Computed values

When a surface O atom (bonded to Ir, and to P of the adsorbate; 0.9 Å above the adsorbate-free surface's top heavy atom) beside reacted PCl3 (split into Cl2P (on Ir and O) and Cl (on Ir)) on Ir(111), with a quarter layer of O in fcc hollows (2×2) (coverage 0.98 per nm²) is calculated with RPBE ΔSCF on r²SCAN+rVV10 geometries (remark: its lab check passed, but had no case like this; other products may be lower), the binding energy of the O 1s photoemission line (zero at the Fermi level, calibrated using one measured line) is 530.33 eV. We ran PBEsol ΔSCF on r²SCAN+rVV10 geometries on a surface O atom (bonded to H and 2 Hf; 0.3 Å below the adsorbate-free surface's top heavy atom) beside the adsorbed product of the step O-H* + Ru(EtCp)2 → O-Ru(EtCp)* + EtCpH on hydroxylated (-111) surface of monoclinic HfO2 with 2.3 terminal and 2.3 bridging OH groups per nm² (adsorbate coverage of 0.76 per nm²) (remark: its lab check passed, but had no case like this; the product may have lower forms) and found that its O 1s XPS binding energy referred to the vacuum level of the surface before adsorption and calibrated to a single measured peak is 536.33 eV and its O 1s core-level shift with respect to the substrate line is 0.99 eV. We ran PBEsol ΔSCF on r²SCAN+rVV10 geometries on an O atom (in C9H21O6Ti; bonded to H and O; donating an H bond to O) of the adsorbed product of the step O-Ti(OiPr)3* + O3 → O-Ti(OiPr)2(OCMe2-OOOH)* (earlier: Ti(OiPr)4 binds at O-H and loses OiPr as iPrOH) on anatase TiO2(001) hydroxylated to 4.7 terminal OH groups/nm² (adsorbate coverage of 0.78 per nm²) (remark: its lab check passed, but had no case like this; the real surface's full reconstruction is left out; the product may have lower forms; less sure, as electrons probably drifted into a level that the hole pulls down) and found that its O 1s XPS binding energy referred to the vacuum level of the surface before adsorption and calibrated to a single measured peak is 539.12 eV and its O 1s core-level shift with respect to the substrate line is 3.44 eV. We ran PBEsol ΔSCF on r²SCAN+rVV10 geometries on an O atom (bonded to H and Si, and to Si of the surface) of intact adsorbed SiMe3(OH) on bare CoSi2(111), ending in a Si-Co-Si trilayer (coverage 0.91 per nm²) (remark: its lab check passed, but had no case like this) and found that its binding energy of the O 1s photoemission line (zero at the Fermi level, calibrated using one measured line) is 533.25 eV. We ran r²SCAN ΔSCF on r²SCAN+rVV10 geometries on an O atom (bonded to Ru, and to Si of the surface) of intact adsorbed RuO4 on dried non-crystalline SiO2 with strained, surface-exposed Si and free OH at an areal density of 1.4 nm⁻² (adsorbate coverage of 0.69 per nm²) (remark: its lab check passed, but had no case like this; one small patch, and a learned potential made the glass; the surface is metastable, as it has a lower form; less sure, as electrons probably drifted into a level that the hole pulls down) and found that its O 1s XPS binding energy referred to the vacuum level of the surface before adsorption and calibrated to a single measured peak is 538.53 eV, its O 1s core-level shift with respect to the substrate line is 0.36 eV and its O 1s core-level shift from the substrate line (final-state part only) is -1.71 eV. When a surface O atom (bonded to 2 Al, and to Hf of the adsorbate; accepting an H bond from O; level with the adsorbate-free surface's top heavy atom) beside the adsorbed product of the step O-H* + HfBr4 → O-HfBr3* + HBr on surface-hydroxylated (0001) α-Al2O3 (areal density of bridging OH = 15.3 nm⁻²) (adsorbate coverage of 0.73 per nm²) is calculated with HSE06 ΔSCF on r²SCAN+rVV10 geometries (remark: its lab check passed, but had no case like this; the product may have lower forms), the O 1s XPS binding energy referred to the vacuum level of the surface before adsorption and calibrated to a single measured peak is 534.09 eV and the O 1s core-level shift with respect to the substrate line is -0.07 eV. When a surface O atom (bonded to Ge, and to Hf of the adsorbate; level with the adsorbate-free surface's top heavy atom) beside the adsorbed product of the step O-H* + Hf(NEtMe)4 → O-Hf(NEtMe)3* + HNEtMe on (OH + H)/Ge(100)-(2×1) (one pair per dimer, all OH on one side of the row) (adsorbate coverage of 0.78 per nm²) is calculated with r²SCAN ΔSCF on r²SCAN+rVV10 geometries (remark: its lab check passed, but had no case like this; the product may have lower forms), the O 1s XPS binding energy referred to the vacuum level of the surface before adsorption and calibrated to a single measured peak is 534.75 eV. We ran r²SCAN ΔSCF on r²SCAN+rVV10 geometries on a surface O atom (bonded to 3 Zr, and to W of the adsorbate; 0.5 Å below the adsorbate-free surface's top heavy atom) beside reacted WF6 (split into F5W (on O and Zr) and F (on Zr)) on clean monoclinic ZrO2(-111) surface (adsorbate coverage of 0.75 per nm²) (remark: its lab check passed, but had no case like this; other products may be lower) and found that its O 1s XPS binding energy referred to the vacuum level of the surface before adsorption and calibrated to a single measured peak is 535.76 eV, its O 1s core-level shift with respect to the substrate line is 0.61 eV, its initial-state term of ΔEB(O 1s) relative to the substrate line is 0.46 eV and its O 1s core-level shift from the substrate line (final-state part only) is 0.15 eV. We ran RPBE ΔSCF on r²SCAN+rVV10 geometries on an O atom (bonded to C, and to Ru of the surface; one of 3 alike) of intact adsorbed tricarbonyl(2,3-dimethylbutadiene)ruthenium on Ru(0001)-p(2×2)-O (θ = 1/4, hcp sites) (adsorbate coverage of 0.99 per nm²) (remark: its lab check passed, but had no case like this; at best metastable, as a reacted form is lower) and found that its binding energy of the O 1s photoemission line (zero at the Fermi level, calibrated using one measured line) is 531.11 eV. We ran PBEsol ΔSCF on r²SCAN+rVV10 geometries on an O atom (in C5MoO5; bonded to C, and to Si of the surface) of reacted Mo(CO)6 (split into C5MoO5 (on Si) and CO (on Si)) on clean (100) surface of silicon with p(2×2) ordering of buckled dimers (adsorbate coverage of 0.85 per nm²) (remark: its lab check passed, but had no case like this; other products may be lower) and found that its O 1s XPS binding energy referred to the vacuum level of the surface before adsorption and calibrated to a single measured peak is 538.59 eV. We ran PBEsol ΔSCF on r²SCAN+rVV10 geometries on a surface O atom (bonded to 2 H and 2 Zn; donating an H bond to F, donating an H bond to O; 0.1 Å below the adsorbate-free surface's top heavy atom) beside intact adsorbed MoF6 on a-InGaZnO4 functionalized with OH at 6.9 groups/nm² (adsorbate coverage of 0.86 per nm²) (remark: its lab check passed, but had no case like this; one small patch, and a learned potential made the glass; the surface is metastable, as it has a lower form; at best metastable, as a reacted form is lower; a bond of the surface opens) and found that its O 1s XPS binding energy referred to the vacuum level of the surface before adsorption and calibrated to a single measured peak is 538.30 eV and its O 1s core-level shift with respect to the substrate line is 3.65 eV. When an added O atom (bonded to 4 Ti at 1.89 to 1.90 Å; 3.2 Å into the electrode from the electrode's outer plane) at interstitial O (3.2 Å into the electrode from the electrode's outer plane) in a stack of TiN(001)/a-HfO2/TiN(001) MIM structure is calculated with PBEsol ΔSCF on r²SCAN geometries (remark: atoms' shifts narrowly missed their lab check; one small model of the interface; the stack has a lower, rebuilt form), the oxygen 1s photoelectron binding energy Eb below the Fermi level, calibrated to one experimental reference line is 530.73 eV. When a surface O atom (bonded to 3 Mo, and to B of the adsorbate; 0.1 Å above the adsorbate-free surface's top heavy atom) beside intact adsorbed BF3 on O(2×1)/Mo(110) with threefold-hollow adsorption at θ_O = 0.5 (adsorbate coverage of 0.89 per nm²) is calculated with r²SCAN ΔSCF on r²SCAN+rVV10 geometries (remark: its lab check passed, but had no case like this), the binding energy of the O 1s photoemission line (zero at the Fermi level, calibrated using one measured line) is 531.18 eV. When an O atom (in ClMoO2; bonded to Mo; one of 2 alike) of the adsorbed product of the step O-H* + MoO2Cl2 → O-MoO2Cl* + HCl on AlN(10-10), with one OH on each top Al and one H on each top N (coverage 1.08 per nm²) is calculated with HSE06 ΔSCF on r²SCAN+rVV10 geometries (remark: its lab check passed, but had no case like this; the surface is metastable, as it has a lower form; the product may have lower forms), the O 1s XPS binding energy referred to the vacuum level of the surface before adsorption and calibrated to a single measured peak is 535.79 eV. When an O atom (bonded to 2 Si at 1.62 to 1.64 Å with an angle of 130°; 4.7 Å into the amorphous SiO2 from the electrode's outer plane) in a stack of W(110)–amorphous SiO2–W(110) junction with O added at an areal density of 1.8 nm⁻² is calculated with PBEsol ΔSCF on r²SCAN geometries (remark: atoms' shifts narrowly missed their lab check; one small model of the interface; the stack has a lower, rebuilt form; the oxide's binding energies are probably too high), the oxygen 1s photoelectron binding energy Eb below the Fermi level, calibrated to one experimental reference line is 532.71 eV. When an O atom (in OH; bonded to H, and to 2 Al and Ni of the surface; one of 2 alike) of reacted H2O2 (split into 2 × OH (on Al and Ni)) on bare NiAl(110) (coverage 1.08 per nm²) is calculated with RPBE ΔSCF on r²SCAN+rVV10 geometries (remark: its lab check passed, but had no case like this; other products may be lower), the binding energy of the O 1s photoemission line (zero at the Fermi level, calibrated using one measured line) is 532.56 eV.